DFT results

formula, space group, system, method, result
AgInTe2O8, C2/m, -, SevenNet-0 (machine-learned potential), heat of formation -0.89 eV atom⁻¹
Cd2MnI2Cl4, C2/m, -, rVV10, net magnetic moment μ 0.56 Bohr magnetons per atom
K3F2Cl, P-3m1, -, PET-MAD-S 1.6 (machine-learned potential), average volume per atom 22.4 Å³ per atom
zircon-type ZrSiO4, -, +1% biaxial strain in the (110) plane, GGA-PBEsol, total energy per atom referenced to zero strain 1.984 meV atom⁻¹; mean in-plane stress (negative in compression) 3.114 GPa